First-principles data

## tetragonal Na₂ZnSnSe₄ (I-42m), under an applied pressure of 4 GPa
r2SCAN results
volume per atom: 22 Å³ per atom